Simulation summary

Ga4Al3As4Sb3 [P1], C substituting for As (site 3 of 4), 1 in 8
functional: r2SCAN+D3(BJ)+SOC
remark: doubtful: it includes the strain energy of another functional's geometry
substitution energy E_sub: 2.5 eV

ordered Mg0.5Cd0.25Zn0.25Te [R3m]
functional: HISS
calculated minimum direct energy gap: 2.422 eV

ordered Al0.5In0.25Ga0.25P0.75Sb0.25 [Amm2]
functional: HSE06
calculated E_gap: 1.3 eV

Sc4CuC2Sb [P-6m2]
functional: HSE06
average DOS within approximately ±0.4 eV of the Fermi level: 0.424 states/eV per atom

barium iridium silver carbide Ba2IrAgC [P4/mmm], neutral Ir vacancy defect, supercell size: 30 atoms
functional: PBEsol
average DOS within approximately ±0.4 eV of the Fermi level: 0.514 states/eV per atom

Ta5Nb2Co6 [R-3m]
functional: r²SCAN
ΔHf: -0.2 eV per atom

TiNbCo6 intermetallic [Fm-3m], neutral interstitial H, supercell size: 32 atoms
functional: HSE06
average DOS within approximately ±0.4 eV of the Fermi level: 0.294 states/eV per atom

Mg2Rh3In intermetallic [Cmmm], neutral antisite Mg on the Rh sublattice (next to 4 In and 4 Mg), supercell size: 54 atoms
functional: r²SCAN
average DOS within approximately ±0.4 eV of the Fermi level: 0.378 states/eV per atom

CuGeO3 [P21/c], (010) surface, 6.8 Å film
functional: r²SCAN
largest on-site spin moment: 0.652 μB

BaIrGe [P4/nmm], (100) surface, 8.4 Å film
functional: LDA
remark: doubtful: it includes the strain energy of another functional's geometry
γ_surf: 1.0 J/m²

LaPdGeP(100) surface [P4/nmm], d_slab = 6.2 Å
functional: HSE06
average DOS within approximately ±0.2 eV of the Fermi level: 0.428 states/eV per atom

FeCo2Al8 [Immm], (001) surface, 15.9 Å film
functional: LDA
remark: not the ground state; doubtful
work function φ: 4.4 eV

copper chromium selenide Cu2CrSe4, Al dopant on a Cu site in a sheet, site fraction 1/8
functional: r²SCAN
thickness t measured between outermost atomic centres: 2.807 Å
⟨dNN⟩ (dopant site, 4-fold coordination): 2.381 Å
relative change in area per atom: 2.661 %

AgCu4In [F-43m], neutral Cu-on-Ag antisite, 24-atom cell, from the pure elements
functional: PBEsol
formation enthalpy: 0.4 eV

In3Al3P5As [Pmm2], neutral P vacancy defect (site 3 of 5), 24 atoms per supercell, pure elements as reference
functional: MACE-MPA-0 (machine-learned potential)
formation enthalpy: 3.5 eV

hafnium zirconium titanium nitride Hf2Zr2Ti3N7 [R3m]
functional: r²SCAN
cell length a: 3.136 Å
unit-cell parameter c: 53.55 Å